cubic Rb2TeI6 was studied in PBEsol, where its average volume per atom equals 42 Å3/atom.

monoclinic ordered AlP0.625Sb0.375 (Pm) was studied in HSE06, where its average volume per atom equals 23 Å3/atom.

trigonal Co2AlSi2 (cobalt aluminum silicide) (P-3m1) was studied in r2SCAN, where its average volume per atom equals 12 Å3/atom.

cubic Cs3SO4H (P-43m) was studied in r2SCAN, where its average volume per atom equals 24 Å3/atom.

Within MACE-MPA-0 (machine-learned potential), monoclinic intermetallic NiPtAu2 (P2/m) is found to have an average volume per atom of 16 Å3/atom.

monoclinic Cu2Ga2SeTe3 (C2) was studied in r2SCAN+SOC, where its average volume per atom equals 26 Å3/atom.

Within PBEsol, orthorhombic MgSn2Sb2 (magnesium tin antimonide) (Cmc21) is found to have an average volume per atom of 27 Å3/atom.

tetragonal Cd2GeSiAs4 (I-4) (at 3 GPa) was studied in HSE06, where its average volume per atom equals 24 Å3/atom.

cubic Ti3ZnC (titanium zinc carbide) (Pm-3m) was studied in PET-OMat-S (machine-learned potential), where its average volume per atom equals 14 Å3/atom.

Within r2SCAN, monoclinic Ca3Ga2As4 (calcium gallium arsenide) (C2/c) is found to have an average volume per atom of 24 Å3/atom.

Within PBEsol, PbGe (Pmma) (remark: doubtful: it relaxed to a cell whose proportions differ from the given one's by over 8%) is found to have an average volume per atom of 31 Å3/atom.

tetragonal AgGa4AlS8 (silver gallium aluminum sulfide) (P-42m) was studied in r2SCAN, where its average volume per atom equals 22 Å3/atom.